Calculated properties

## amorphous Ga-Zn oxide (Ga:Zn = 5:1), Ga atom (bonded to 4 O; 3.56 Å from the defect) at interstitial H (charge +1; as a hydroxyl; nearest metals Ga at 2.4 Å, Ga at 2.4 Å, Ga at 2.6 Å, Zn at 2.7 Å and Zn at 3.1 Å)
HSE06 on r2SCAN geometries results
remark: such values missed their lab check; a learned potential made the glass
quadrupole interaction constant C_Q of the ⁷¹Ga nucleus: 21.5 MHz

## Si42C10O64 model of amorphous silicon oxycarbide containing 9 at.% carbon and no hydrogen, reaction Si-C + CH3OH → Si-OCH3 + H-C of one molecule with one Si-C bond, one low-product-energy Si–C bond of 1.97 Å, attacked Si with 3 O and 1 C neighbours, leaving C with 4 Si neighbours, bond angles of 100°, 110° and 111° to it at the leaving C
PBE0-D3(BJ) on r2SCAN+rVV10 geometries results
remark: barely checked against measurements; the glass is a bond-switching model; other bonds change too; probably about 0.2 eV too low, to judge by coupled cluster on molecules; the highest of 3 saddles; the H passes by way of another atom; a higher saddle may lie on the way
TS energy (relative to the isolated molecule and bare glass): 1.02 eV
ΔE‡ relative to the molecule's lowest minimum beside the bond: 1.59 eV

## bare θ-TaN(0001), Ta termination, ordered monolayer of the phosphonic acid C10H6F17O3P (R-PO(OH)2 → RPO3H* + ½ H2, R = 1H,1H,2H,2H-perfluorodecyl), molecular coverage 2.69 nm⁻², 1 per periodic cell
rev-vdW-DF2 results
remark: not checked against measurements; the uncoated surface has a lower, rebuilt form; a packing that reacted further is lower, so the layer may not last
grafting energy per molecule from the vapour onto the ungrafted surface (favourable when negative): -3.55 eV
ΔE_rxn per unit area (vs uncoated surface + gas, negative if exothermic): -9.6 eV/nm²

## the gas-phase ion-pair formation e⁻ + La(NH2)(NMe2)2 → La(NMe2)2⁺ + NH2⁻ + e⁻
B2GP-PLYP-D3(BJ)//ωB97X-D3(BJ) results
remark: not checked against measurements
0 K thermochemical threshold energy: 7.90 eV

## conversion of adsorbed dicarbonyl(cyclopentadienyl)ethylruthenium to Ru(CH3CH)Cp(CO)2* + H* on Ru(10-15) precovered by 8.9 NH per nm², surface cell area 1.69 nm²
harmonic transition-state theory on r2SCAN+rVV10//rev-vdW-DF2 results
remark: the same calculation in rev-vdW-DF2 missed its lab check on clean surfaces' barriers; may be too fast, as any rise to the separated fragments isn't counted
log₁₀ of the forward rate constant k_f (s⁻¹) at 200 °C: 13.0
log₁₀ of the forward rate constant k_f (s⁻¹) at 300 °C: 13.1
log₁₀ of the forward rate constant k_f (s⁻¹) at 400 °C: 13.1
log10 of the reactive sticking probability at 300 °C, assuming no blocking by the layer: 0.0

## zinc-blende Si0.5Ge0.5, Ge vacancy neighboring a substitutional Ga impurity at the Si site (V_Ge–Ga_Si), ordered alloy, total magnetic moment 0 μB for q = +1 and 1 μB for q = 0
HISS results
remark: the same atoms are lower as another defect; this method missed its lab check
(+/0) donor level above the valence band: 0.18 eV
(+/0) donor level below the conduction band: 1.17 eV

## the reaction Cu(CH3)* → Cu* + CH3* on Al/Cu-terminated η2-CuAl(001) (axes b < c < a)
harmonic transition-state theory on optB88-vdW//rev-vdW-DF2 results
remark: the same calculation in rev-vdW-DF2 missed its lab check on barriers
log₁₀ of the forward rate constant k_f (s⁻¹) at 200 °C: 7.0
log₁₀ of the forward rate constant k_f (s⁻¹) at 300 °C: 8.1
log₁₀ of the forward rate constant k_f (s⁻¹) at 400 °C: 8.8
log10 k_b (s⁻¹ per site, unit coverages) at 300 °C: 7.7

## magnesium oxide, substitutional Ga impurity at the Mg site neighboring a substitutional Ga impurity at the Mg site (Ga_Mg–Ga_Mg), charge -1, spin 1/2, about C2h symmetry, nucleus: Mg with 6 O at 2.01 to 2.12 Å, 4.45 Å from the atom with the most spin, mean of 2 alike
HSE06 results
remark: this charge is never the stable one; the isotropic part lacks core polarization
principal value of A(²⁵Mg) with the lowest magnitude: -2.42 MHz
²⁵Mg HFC principal component A_ii (middle in magnitude): -2.43 MHz
largest-magnitude principal value of the ²⁵Mg hyperfine tensor: -3.18 MHz

## 5-fold site on the GaF3(01-12) surface, ligand transfer F* + Hhfac → hfac* + HF, which hands hfac to a top Ga atom (originally bonded to 5 F), 2.01 nm² surface cell
transition-state theory on HSE06-D3(BJ)//r2SCAN+rVV10 results
remark: r2SCAN+rVV10 missed its lab check on barriers; a lower path may exist
log10 of the surface reaction rate constant in s⁻¹ at 150 °C, from the adsorbed state: -6.3
log10 of the surface reaction rate constant in s⁻¹ at 250 °C, from the adsorbed state: -2.6
log10 of the surface reaction rate constant in s⁻¹ at 350 °C, from the adsorbed state: -0.1

## amorphous InGaZnO4, O atom (bonded to 1 In, 1 Ga and 1 Zn; 3.55 Å from the defect) at an O vacancy holding one H (charge -1; as H on metal; the missing O was bonded to 2 In and 2 Zn; nearest metals Zn at 1.8 Å, Zn at 2.0 Å, In at 2.1 Å, In at 2.6 Å and Zn at 3.8 Å)
r2SCAN results
remark: not checked against measurements; a learned potential made the glass; it may ionize in a larger cell; metals trap two of the electrons, and in HSE06 such forms are almost never as stable as charge +1; without the cell's charged background, about 0.2 eV higher per unit of positive charge; with the core hole its sign may differ
O 1s BE shift (initial state only) vs. mean O BE of the defect-free film: -0.42 eV
initial-state O 1s core-level binding energy shift relative to the same atom in the defect-free structure: -0.18 eV

## non-crystalline In–Ga–Zn oxide with [In]:[Ga]:[Zn] = 2:1:3, O atom (bonded to 2 In and 1 Zn; 3.67 Å from the defect) at interstitial H (charge -1; as H on metal; nearest metals Zn at 1.7 Å, In at 1.9 Å, Zn at 2.9 Å, Zn at 3.4 Å and Ga at 3.5 Å)
r2SCAN results
remark: such values missed their lab check; a learned potential made the glass; usually not the lowest form at this charge; includes a lasting rearrangement of the glass
¹⁷O QCC (C_Q): -4.98 MHz
electric-field-gradient (EFG) asymmetry η: 0.73

## intermediate in the gas-phase exchange of ligands between HfF4 and SnCl4 to give HfClF3 and SnCl3F, singlet state, after bond formation but before bond cleavage
ωB97M-V//ωB97X-D3(BJ) results
remark: not checked against measurements
relative enthalpy ΔH at 298 K (isolated reactants taken as zero): -32.3 kJ mol⁻¹

## beta-silicon nitride, substitutional Tc impurity at the Si site (Tc_Si), total magnetic moment 2 μB for q = -3 and 3 μB for q = -4, metastable configuration at q = -3
DD-r2SCAN results
remark: one charge is never the lowest (negative U); an unsure charge correction; one vibration describes it poorly; such barriers missed their lab check, and real ones can be far lower
classical barrier for electron capture at charge state -3 (configuration-coordinate diagram): 2.06 eV
Marcus electron-capture barrier, q = -3: 0.45 eV
E_b (Marcus), hole capture, q = -4: 1.42 eV

## non-crystalline In–Ga–Zn oxide with [In]:[Ga]:[Zn] = 3:1:2, O atom (bonded to 2 In and 2 Zn; 2.72 Å from the defect) at interstitial H (charge -1; as a hydroxyl; nearest metals Ga at 2.3 Å, Zn at 2.5 Å, In at 2.6 Å, In at 2.8 Å and Zn at 2.8 Å)
HSE06 on r2SCAN geometries results
remark: such values missed their lab check; a learned potential made the glass; it may ionize in a larger cell; metals trap two of the electrons, and in HSE06 such forms are almost never as stable as charge +1
¹⁷O QCC (C_Q): -2.35 MHz

## gas-phase reaction Mo(CH2CHCH2)Cp(CO)2 + SiH(CH3)3 → MoHCp(CO)2 + Si(CH2CHCH2)(CH3)3
transition-state theory with Eckart tunneling on r2SCAN-D4//ωB97X-D3(BJ) results
remark: not checked against measurements
common logarithm of the high-pressure limiting rate coefficient in cm³ molecule⁻¹ s⁻¹ at 100 °C: -40.7
common logarithm of the high-pressure limiting rate coefficient in cm³ molecule⁻¹ s⁻¹ at 200 °C: -35.4
common logarithm of the high-pressure limiting rate coefficient in cm³ molecule⁻¹ s⁻¹ at 300 °C: -31.9
common logarithm of the high-pressure limiting rate coefficient in cm³ molecule⁻¹ s⁻¹ at 400 °C: -29.5

## gas-phase formation of SiCl2I2 and H2 from SiHClI2 and HCl by protonolysis
PW6B95-D3(BJ)//ωB97X-D3(BJ) results
remark: the same calculation in ωB97M-V missed its lab check on activation energies
298 K activation enthalpy for the singlet channel measured from the separated-reactant asymptote: 162.2 kJ mol⁻¹

## (101) surface of α-cristobalite SiO2 with 4.9 Q³ silanols/nm², band of the Si-O stretch of OH bonded to Hf and Si (one mode per cell) at the reacting site after the step O-HfBr3* + H → O-HfBr2* + HBr (earlier: HfBr4 binds at O-H and loses Br as HBr), cell area 1.6 nm²
PBEsol results
remark: the product may have lower forms
average interatomic distance in the bonds that stretch: 1.692 angstrom

## vacant O site with F introduced at the defect near the boundary between HfSiO4 and (001)-oriented Si, a-HfSiO4 region, 0.4 Å from interface 1 (top face of Si(001) facing HfSiO4)
r2SCAN results
remark: one site in one model; not checked against measurements
F binding energy (positive if bound) relative to interstitial F 6.8 Å into amorphous HfSiO4, Fermi level at the VBM of Si: 1.04 eV
F binding energy (positive if bound) relative to interstitial F 6.8 Å into amorphous HfSiO4, Fermi level at mid-gap of Si: 0.28 eV
F binding energy (positive if bound) relative to interstitial F 6.8 Å into amorphous HfSiO4, Fermi level at the CBM of Si: -0.48 eV

## ordered Ga0.5Al0.5Sb (space group P-4m2, tetragonal), substitutional K impurity at the Ga site (K_Ga), alloy with an ordered atomic arrangement
r2SCAN+rVV10 results
Bader charge of the K atom in charge state 0: 0.73 e
Bader charge of the K atom in charge state -2: 0.72 e

## O2 adsorbed on bare Re(0001), coverage 0.95 per nm², intact
vdW-DF2 results
remark: the same calculation in r2SCAN+rVV10 missed its lab check; at best metastable, as a reacted form is lower in r2SCAN+rVV10
energy of adsorption, negative when adsorption is favorable: -1.13 eV

## gas-phase ion-pair formation e⁻ + SiEt(NMe2) → SiEt⁻ + NMe2⁺ (rearranged) + e⁻
ωB97M-V//ωB97X-D3(BJ) results
remark: not checked against measurements
0 K thermochemical threshold energy: 9.03 eV

## the gas-phase oxidative addition Ir(acac)(CO)2 + H2S → IrH(acac)(SH)(CO)2, acac: acetylacetonate
PW6B95-D3(BJ)//ωB97X-D3(BJ) results
remark: the same calculation in ωB97M-V missed its lab check on activation energies
298 K activation enthalpy for the singlet channel measured from the separated-reactant asymptote: 85.9 kJ mol⁻¹

## (0001) surface of fluorinated α-Al2O3, 10.2 F atoms/nm², top Al atom (originally bonded to 3 F and 3 O) carrying 1 THF, 1.37 nm² supercell with the surface rebuilt
r2SCAN+rVV10 results
remark: the surface has many rebuilt forms, and lower ones may exist
Bader charge of the Al atom: 2.61 e
combined Bader charge of the ligands: 0.05 e
outward atomic displacement of Al: 0.06 angstrom
shortest surface bond of the Al atom: 1.78 angstrom
number of remaining Al–surface bonds: 5

## non-crystalline In–Ga–Zn oxide with [In]:[Ga]:[Zn] = 10:1:1, In atom (bonded to 5 O; 3.89 Å from the defect) at an O vacancy with one H 3.6 Å away (charge -1; as H on metal; the missing O was bonded to 3 In and 1 Zn; the metals nearest to the vacant site are In at 1.7 Å, In at 2.0 Å, In at 2.3 Å, In at 3.5 Å and In at 3.9 Å)
r2SCAN results
remark: not checked against measurements; a learned potential made the glass; it may ionize in a larger cell; metals trap two of the electrons, and in HSE06 such forms are almost never as stable as charge +1; without the cell's charged background, about 0.2 eV higher per unit of positive charge; with the core hole its sign may differ
In 1s BE shift (initial state only) vs. mean In BE of the defect-free film: -0.22 eV
initial-state In 1s core-level binding energy shift relative to the same atom in the defect-free structure: 0.14 eV